Simulation summary

DFT (PBEsol) predicts that Ga substituting for Hg (4-fold site) in Cs2H2Hg3OI8 in P1 (1 in 6) has a calculated width of the largest electronic gap close to EF of 1.481 eV and a calculated energy gap between occupied and unoccupied states of 0.000 eV.